Computed values

r2SCAN+rVV10 run on freestanding (101)-oriented tetragonal ZrO2 (P42/nmc) thin film with a thickness of 6 cation layers, indexed on a 3.6 × 3.6 × 5.2 Å cell, bare, doped with 1 Sr for Zr and 1 O vacancy per 45 Å² cell, dopants in the middle layers (remark: not checked against measurements; the doped film is only metastable) finished: ECN_av(Sr) = 7.9, average length of the bonds formed by strontium = 2.480 angstrom, average net Bader charge per Sr atom = 1.60 e, shortest Sr–V_O distance = 4.11 angstrom, change in bond vectors far from the dopant atoms (mean) = 0.15 angstrom